Task: estimate the r2SCAN result for a neutral vacant Ge site (site 2 of 2) in GeSi (P6₃mc, #186) (32-atom cell, Ge-rich) (remark: doubtful: it includes the strain energy of another functional's geometry).
Answer: defect formation energy 2.9 eV